Boltzmann transport at a constant relaxation time (r2SCAN's bands fitted to HSE06's, with spin-orbit coupling) run on cubic cadmium polonide (CdPo) (F-43m) finished: Nv*K* for holes (p = 10²⁰ cm⁻³, T = 300 K) = 1.3
Boltzmann transport at a constant relaxation time (r2SCAN's bands fitted to HSE06's, with spin-orbit coupling) run on NaAc3GeTe3 (Pm-3m) finished: Nv*K* for holes (p = 10²⁰ cm⁻³, T = 300 K) = 2.2
Boltzmann transport at a constant relaxation time (r2SCAN's bands fitted to HSE06's, with spin-orbit coupling) run on TlTe (R3m) finished: Nv*K* for holes (p = 10²⁰ cm⁻³, T = 300 K) = 1.9
Boltzmann transport at a constant relaxation time (r2SCAN's bands fitted to HSE06's, with spin-orbit coupling) run on rhombohedral ordered HfTe0.75Se1.25 (R3m) finished: Nv*K* for holes (p = 10²⁰ cm⁻³, T = 300 K) = 0.8